4H-carborundum [P63mc], Ag_Si center, substitutional site 2b, coordination number 4 with C ligands, mean bond length at the site 1.89 Å; r2SCAN with HSE06 band edges (remark: less sure for a partly filled d or f shell; an unsure finite-size correction; the host's gap may be too narrow); transition level above valence band (-2/-3) 2.69 eV; transition level below conduction band (-2/-3) 0.45 eV
hafnium zirconate (HfZrO4) [P21], B_O center, ordered alloy, 2a site coordinated by 2 Zr, 1 Hf and 1 O at an average distance of 2.21 Å; G₀W₀@r2SCAN + r2SCAN relaxation energies (remark: a charge may not be stable; the host's gap may be too narrow; not converged with the cell's size; not checked against measurements); transition level above valence band (+2/+1) 3.75 eV; transition level above valence band (0/-1) 4.08 eV
Si2ON2 [Cmc21], Mg on Si's site; HSE06 (remark: the host's gap may be too narrow); transition level above valence band (0/-1) 1.18 eV; transition level below conduction band (0/-1) 5.41 eV; transition level above valence band (-1/-2) 1.84 eV; transition level below conduction band (-1/-2) 4.76 eV
gallium(III) arsenide (GaAs), Va_Ga center, lowest-energy structure taken separately for each charge; r2SCAN; transition level above valence band (-2/-3) 0.55 eV; pressure coefficient of the transition level's height above the valence band (-2/-3) 4 meV/GPa; pressure coefficient of the transition level's depth below the conduction band (-2/-3) 107 meV/GPa
Zr_Mo–V_S complex in free-standing monolayer 2H-MoS2; r2SCAN+rVV10 (remark: such values missed their lab check); transition level above valence band (+1/0) -0.22 eV; transition level below conduction band (+1/0) 1.99 eV; transition level relative to the vacuum level (+1/0) -6.38 eV; transition level above valence band (0/-1) 0.73 eV; transition level below conduction band (0/-1) 1.03 eV; transition level relative to the vacuum level (0/-1) -5.43 eV
B-niobia, Cu_i center; r2SCAN with HSE06 band edges (remark: a lower state may be missing; less sure for a partly filled d or f shell; the carriers may be the host's own; a charge may not be stable; the host's gap is unsure); transition level above valence band (+4/+3) 0.53 eV; transition level below conduction band (+4/+3) 3.53 eV
B-tantalum(V) oxide [C2/c], Ti_i center; G₀W₀@r2SCAN + r2SCAN relaxation energies (remark: a lower state may be missing; less sure for a partly filled d or f shell; a charge may not be stable; the host's gap is unsure; a doubtful quasiparticle; not converged with the cell's size; not checked against measurements); transition level above valence band (+1/0) 4.32 eV
beta-trisilicon tetranitride [P63/m], Se_N center, lowest-energy structure taken separately for each charge; r2SCAN (remark: a doubtful state; its two charges lie on unlike sites or axes; not checked against measurements); transition level above valence band (-1/-3) 3.92 eV; pressure coefficient of the transition level's height above the valence band (-1/-3) -27 meV/GPa; pressure coefficient of the transition level's depth below the conduction band (-1/-3) 42 meV/GPa